PBE run on BaSrTa2O6 (space group Amm2) (remark: doubtful) finished: D(E_F) = 0.256 states/eV per atom
r2SCAN run on Zr3S (space group R-3c) finished: D(E_F) = 0.547 states/eV per atom
WC run on SrCaCd4Sb4 (space group P-3m1), +1% biaxial strain in the (0001) plane finished: D(E_F) = 0.025 states/eV per atom
RPBE run on Co1 Ni2 Si6 (space group Immm, no. 71), +1.5% isotropic strain within the (001) plane finished: D(E_F) = 0.155 states/eV per atom
AM05 run on Rh finished: D(E_F) = 1.235 states/eV per atom, Fermi velocity averaged over the Fermi surface = 6.377 10⁵ m/s, shear modulus (VRH average) = 178.9 GPa, Hill Young's modulus E_H = 447.6 GPa, elastic constant C11 = 476.0 GPa, elastic constant C12 = 210.7 GPa [measured: shear modulus 153 GPa, Young's modulus 370 GPa, C11 413 GPa (single crystal), C12 194 GPa (single crystal)]
WC run on δ-TaN (space group Fm3̄m, no. 225) finished: D(E_F) = 0.429 states/eV per atom, Fermi velocity averaged over the Fermi surface = 9.284 10⁵ m/s
RPBE run on Al1 Ti1 W1 (space group P6̄m2, no. 187), at 7.5 GPa finished: D(E_F) = 0.448 states/eV per atom, Fermi velocity averaged over the Fermi surface = 5.047 10⁵ m/s
PBE run on MnFeBr4, sheet finished: D(E_F) = 0.769 states/eV per atom, degree of spin polarisation around E_F = -100 %, max. atomic spin moment m_s = 4.422 μB
PBE run on C15 ZrZn₂ (space group Fd3̄m, no. 227) finished: D(E_F) = 1.600 states/eV per atom, shear modulus (VRH average) = 53.95 GPa, Hill Young's modulus E_H = 138.1 GPa, elastic constant C11 = 175.1 GPa, elastic constant C12 = 69.29 GPa, elastic constant C44 = 54.66 GPa
LDA run on Ag2 Cu1 Sn1 (space group P2₁/m, no. 11), +4.5% isotropic strain within the (100) plane finished: D(E_F) = 0.261 states/eV per atom, strain energy = 22.30 meV/atom, average in-plane stress (σ_xx + σ_yy)/2 (tensile > 0) = 4.317 GPa
revPBE run on Ni1 S1 (space group Fm3̄m, no. 225), -1% isotropic strain within the (001) plane finished: D(E_F) = 0.715 states/eV per atom, Fermi velocity averaged over the Fermi surface = 6.469 10⁵ m/s, strain energy = 2.105 meV/atom, average in-plane stress (σ_xx + σ_yy)/2 (tensile > 0) = -3.029 GPa
optB88-vdW run on Bi1 F6 Hg1 K2 (space group Fm3̄m, no. 225) finished: D(E_F) = 0.327 states/eV per atom